Simulation summary

Within DFT-PBEsol, the (110) surface plane of Ti2RuAl [P4/mmm, no. 123] (film thickness 8.8 Å) is found to have an avg. NN distance rNN of 2.595 Å, a slab thickness between the outermost nuclei of 6.914 Å and a minimum nearest-neighbour distance of 2.496 Å.
Within DFT-r2SCAN, the (001) surface plane of B20 PtAl (film thickness 4.9 Å) is found to have an avg. NN distance rNN of 2.502 Å, a slab thickness between the outermost nuclei of 3.088 Å and a minimum nearest-neighbour distance of 2.480 Å.
Within DFT-PBEsol, the (110) surface plane of YSc3InN5 [I4mm, no. 107] (film thickness 4.6 Å) is found to have an avg. NN distance rNN of 2.164 Å, a slab thickness between the outermost nuclei of 2.431 Å and a minimum nearest-neighbour distance of 2.075 Å.
Within DFT-PBEsol, the (10-10) surface of delafossite CuInO2 [R-3m] (4.8 Å film) is found to have an avg. NN distance rNN of 1.881 Å, a slab thickness between the outermost nuclei of 4.434 Å and a minimum nearest-neighbour distance of 1.723 Å.
The (10-10) surface plane of Ta2NbN3 [P-62m, no. 189] (film thickness 18.0 Å) was studied in DFT-PBEsol, where its avg. NN distance rNN equals 2.055 Å, its slab thickness between the outermost nuclei equals 17.03 Å and its minimum nearest-neighbour distance equals 1.963 Å.
Within DFT-PBEsol, the (100) surface plane of RuVO4 [Cmmm, no. 65] (film thickness 9.8 Å) is found to have an avg. NN distance rNN of 1.879 Å, a slab thickness between the outermost nuclei of 8.927 Å and a minimum nearest-neighbour distance of 1.775 Å.
A sheet of 2H-NbS2 [P63/mmc] (1 layer) was studied in PBE+D3(BJ), where its avg. NN distance rNN equals 2.472 Å, its z_max − z_min of the atomic positions equals 3.134 Å and its unit-cell parameter a equals 3.311 Å.
The (100) surface plane of InCu3O2 [P2, no. 3] (film thickness 13.6 Å) was studied in DFT-PBEsol, where its avg. NN distance rNN equals 1.902 Å, its slab thickness between the outermost nuclei equals 12.06 Å and its minimum nearest-neighbour distance equals 1.793 Å.
The (10-10) surface plane of wurtzite aluminium antimonide (film thickness 11.4 Å) was studied in DFT-PBE, where its avg. NN distance rNN equals 2.666 Å, its slab thickness between the outermost nuclei equals 9.472 Å and its minimum nearest-neighbour distance equals 2.605 Å.
Within DFT-PBE, the (110) surface plane of SrAg2 [Imma, no. 74] (film thickness 8.2 Å) is found to have an avg. NN distance rNN of 2.960 Å, a slab thickness between the outermost nuclei of 7.437 Å and a minimum nearest-neighbour distance of 2.791 Å.
The (010) surface plane of YSc2In2N5 [Immm, no. 71] (film thickness 4.7 Å) was studied in DFT-PBEsol, where its avg. NN distance rNN equals 2.221 Å, its slab thickness between the outermost nuclei equals 2.771 Å and its minimum nearest-neighbour distance equals 2.150 Å.
The (11-20) surface plane of CdMnSSe [R3m, no. 160] (film thickness 3.8 Å) was studied in DFT-PBEsol (remark: not the ground state), where its avg. NN distance rNN equals 2.419 Å, its slab thickness between the outermost nuclei equals 2.652 Å and its minimum nearest-neighbour distance equals 2.339 Å.
The (11-20) surface plane of CdZnSeTe [R3m, no. 160] (film thickness 10.5 Å) was studied in DFT (LDA), where its avg. NN distance rNN equals 2.503 Å, its slab thickness between the outermost nuclei equals 9.377 Å and its minimum nearest-neighbour distance equals 2.393 Å.
Within DFT-PBEsol, the (010) surface plane of PdNiGe2 [P2_1/m, no. 11] (film thickness 7.0 Å) is found to have an avg. NN distance rNN of 2.354 Å, a slab thickness between the outermost nuclei of 5.271 Å and a minimum nearest-neighbour distance of 2.286 Å.
Within DFT-PBE, the (010) surface plane of GeSi2C2Sn [Cm, no. 8] (film thickness 7.0 Å) is found to have an avg. NN distance rNN of 1.979 Å, a slab thickness between the outermost nuclei of 6.394 Å and a minimum nearest-neighbour distance of 1.789 Å.
The (11-20) surface plane of NbSi3C4 [R3m, no. 160] (film thickness 6.3 Å) was studied in DFT-r2SCAN, where its avg. NN distance rNN equals 1.841 Å, its slab thickness between the outermost nuclei equals 4.877 Å and its minimum nearest-neighbour distance equals 1.777 Å.
The (100) surface plane of Hf3ZrN4 [Imm2, no. 44] (film thickness 6.3 Å) was studied in DFT-PBE, where its avg. NN distance rNN equals 2.139 Å, its slab thickness between the outermost nuclei equals 4.730 Å and its minimum nearest-neighbour distance equals 2.063 Å.
The (010) surface plane of Ag3O4 (trisilver tetroxide) [P2_1/c, no. 14] (film thickness 13.8 Å) was studied in DFT-PBEsol, where its avg. NN distance rNN equals 2.011 Å, its slab thickness between the outermost nuclei equals 12.39 Å and its minimum nearest-neighbour distance equals 1.975 Å.
Within DFT-PBE, a sheet of Pb4S3O is found to have an avg. NN distance rNN of 2.615 Å, a z_max − z_min of the atomic positions of 2.417 Å, a unit-cell parameter a of 6.876 Å, an average distance from O to its 4 nearest neighbors of 2.510 Å and an average distance from S to its 4 nearest neighbors of 2.791 Å.
The (100) surface of monoclinic GaAlO3 [C2/m] (11.8 Å film) was studied in DFT-PBEsol, where its avg. NN distance rNN equals 1.810 Å, its slab thickness between the outermost nuclei equals 9.857 Å and its minimum nearest-neighbour distance equals 1.761 Å.
The (100) surface plane of MgTa2O6 (magnesium ditantalate) [P4_2/mnm, no. 136] (film thickness 9.5 Å) was studied in DFT-PBE, where its avg. NN distance rNN equals 1.932 Å, its slab thickness between the outermost nuclei equals 9.295 Å and its minimum nearest-neighbour distance equals 1.823 Å.
The (001) surface plane of tetragonal scheelite bismuth vanadium tetraoxide [I4_1/a, no. 88] (film thickness 5.8 Å) was studied in DFT-PBEsol, where its avg. NN distance rNN equals 1.809 Å, its slab thickness between the outermost nuclei equals 4.567 Å and its minimum nearest-neighbour distance equals 1.654 Å.
Within DFT-PBEsol, the (11-20) surface plane of Ta2CS [R-3m, no. 166] (film thickness 8.1 Å) is found to have an avg. NN distance rNN of 2.234 Å, a slab thickness between the outermost nuclei of 6.693 Å and a minimum nearest-neighbour distance of 2.088 Å.
Within DFT-PBEsol, the (11-20) surface plane of delafossite silver aluminium oxide [R-3m, no. 166] (film thickness 5.8 Å) is found to have an avg. NN distance rNN of 1.869 Å, a slab thickness between the outermost nuclei of 4.478 Å and a minimum nearest-neighbour distance of 1.769 Å.
Within DFT-r2SCAN, the (010) surface plane of Sn2PbSi [P2_1/m, no. 11] (film thickness 4.4 Å) is found to have an avg. NN distance rNN of 2.773 Å, a slab thickness between the outermost nuclei of 2.726 Å and a minimum nearest-neighbour distance of 2.654 Å.
Within DFT-r2SCAN, the (11-20) surface plane of Al4P2AsSb [R3m, no. 160] (film thickness 10.1 Å) is found to have an avg. NN distance rNN of 2.395 Å, a slab thickness between the outermost nuclei of 9.261 Å and a minimum nearest-neighbour distance of 2.309 Å.
The (100) surface plane of BPS4 (boron thiophosphate) [I-4, no. 82] (film thickness 7.9 Å) was studied in DFT-r2SCAN, where its avg. NN distance rNN equals 1.933 Å, its slab thickness between the outermost nuclei equals 8.838 Å and its minimum nearest-neighbour distance equals 1.862 Å.
The (010) surface plane of GaAl2Sb3 [Imm2, no. 44] (film thickness 19.6 Å) was studied in DFT-PBEsol, where its avg. NN distance rNN equals 2.656 Å, its slab thickness between the outermost nuclei equals 17.94 Å and its minimum nearest-neighbour distance equals 2.642 Å.
A 2D slab of SnGeS2Se2 [Pm, no. 6] (3-layer stack) was studied in PBE+D3(BJ), where its avg. NN distance rNN equals 2.526 Å, its z_max − z_min of the atomic positions equals 14.77 Å and its mean interlayer spacing ⟨d⟩ equals 5.870 Å.
The (11-20) surface plane of ferroelectric lithium metatantalate (film thickness 10.4 Å) was studied in DFT-PBE, where its avg. NN distance rNN equals 1.906 Å, its slab thickness between the outermost nuclei equals 9.832 Å and its minimum nearest-neighbour distance equals 1.803 Å.
The (11-20) surface plane of AgInTe2 (silver indium ditelluride) [R3m, no. 160] (film thickness 9.2 Å) was studied in DFT-PBEsol, where its avg. NN distance rNN equals 2.735 Å, its slab thickness between the outermost nuclei equals 7.935 Å and its minimum nearest-neighbour distance equals 2.685 Å.
Within DFT-PBEsol, the (001) surface of MgAl4 [C2/m] (18.7 Å film) is found to have an avg. NN distance rNN of 2.836 Å, a slab thickness between the outermost nuclei of 17.33 Å and a minimum nearest-neighbour distance of 2.817 Å.